DFT results

r²SCAN run on Zn6SeTe5 (Cm), Hg substituting for Zn (site 3 of 6), 1 in 18 finished: substitution energy = 0.95 eV